Calculated properties

MgZr3 (Pmmn), neutral interstitial magnesium (Mg(i)), calculated in a cell of 32 atoms by DFT (r2SCAN) => maximum displacement of a host atom from its unrelaxed position 0.863 angstrom
K2NaTlI4 (P2/m), neutral O interstitial, 32-atom cell, from the pure elements by DFT-LDA (remark: doubtful: it includes the strain energy of another functional's geometry) => formation energy -0.21 eV
Mn2CoPtNi8 (P2/m), neutral nickel-on-manganese antisite defect (Ni(Mn)), calculated in a cell of 24 atoms by DFT (r2SCAN) => N(E) within ~0.4 eV of EF 0.898 states/eV per atom, electron spin polarization in an energy window around EF -60.76 %, net spin magnetisation per cell 28.05 Bohr magnetons, maximum local spin moment 3.667 Bohr magnetons
In3Ga2P2As3 (Cm) by r2SCAN+D3(BJ)-ATM => E_f -0.39 eV atom⁻¹
ScSiSe3, substitutional germanium on the silicon site (Ge(Si)) in a sheet, 1 in every 8 substituted by SG4 => substitutional energy 0.47 eV
In2GaTe2Se (C2), substitutional iodine on the selenium site (I(Se)), 1 in every 5 substituted by BEEF-vdW => substitutional energy -0.21 eV
InCuHfSe3 (Cmcm), neutral indium-on-copper antisite defect (In(Cu)), 36-atom cell, μi = μi(pure element) by DFT (PBEsol) (remark: doubtful) => formation energy 1.82 eV
ScHfIrPd (F-43m), (110) surface, 4.6 Å film by DFT (PBEsol) => N(E) within ~0.2 eV of EF 0.777 states/eV per atom
Co2MgSi (Immm) by PBEsol+DMFT => largest long-lived d-shell local moment in the paramagnetic state 0.150 Bohr magnetons, largest equal-time local magnetic moment of any d shell 1.307 Bohr magnetons, quasiparticle mass renormalisation 1.410
In2Ga3Al3Sb8 (P1), substitutional tellurium on the antimony site (Te(Sb)) (site 6 of 8), 1 in every 16 substituted by hybrid DFT (HSE06) (remark: doubtful: the k-mesh, or the interpolation on it, may be too coarse) => calculated largest energy gap near the Fermi level 0.658 eV
NbS2H (R3m) by DFT-LDA (remark: without LO-TO splitting) => maximum zone-center phonon frequency (no LO-TO splitting) 1521 1/cm
HfTi3Au4 (Fmm2) by DFT (PBEsol) => N(E) within ~0.4 eV of EF 0.956 states/eV per atom, electron spin polarization in an energy window around EF 15.17 %, shear modulus (VRH average) 50.02 GPa, Young's modulus E in the Hill approximation 134.6 GPa, max. Γ phonon freq. (computed cell) 219.5 1/cm, maximum local spin moment 0.761 Bohr magnetons
Ti7CN6 (C2/m), neutral missing titanium atom (V(Ti)) (site 4 of 4), calculated in a cell of 42 atoms by r2SCAN+rVV10 => N(E) within ~0.4 eV of EF 0.326 states/eV per atom
Cu7Al(11-20) slab (R-3m), slab thickness = 6.4 Å by SOGGA => WF 4.36 eV
SrRuAgP(100) slab (P4/nmm), slab thickness = 6.0 Å by mBEEF => N(E) within ~0.2 eV of EF 0.526 states/eV per atom
YMnAlS4 (Imma) by PBEsol+DMFT (remark: not the ground state) => largest long-lived d-shell local moment in the paramagnetic state 4.772 Bohr magnetons, largest equal-time local magnetic moment of any d shell 4.796 Bohr magnetons